cubic SrF$_{2}$ (space group Fm-3m) | r²SCAN0 | formation energy: -4.32 eV per atom; vs measured: formation enthalpy = -1216.3 kJ/mol (298 K)
Cd$_{2}$Mn$_{3}$O$_{8}$ (space group C2/m) | r²SCAN+U | formation energy: -1.76 eV per atom
Ta$_{2}$WB$_{2}$ (space group P4/mbm) | DFT-r2SCAN | formation energy: -0.73 eV per atom
Zn$_{3}$BeS$_{4}$ (space group I-42m) | DFT-HSE06 | formation energy: -1.01 eV per atom